[r²SCAN] CeMg2Ni8B [R-3m]: enthalpy of formation = -0.3 eV atom⁻¹
[r²SCAN] MoFeP2 [P63/mmc], no spin: shear elastic modulus = 119 GPa, Young's modulus = 303 GPa
[r²SCAN] Rb2KCdF5 [P4/mmm, No. 123]: V/N = 20 Å³/atom
[r²SCAN+rVV10] ThSnOS2 [P4/nmm]: calculated density = 6.91 g cm⁻³, decomposition energy (negative if stable) = 47 meV atom⁻¹, cohesive energy of the solid = 5.97 eV atom⁻¹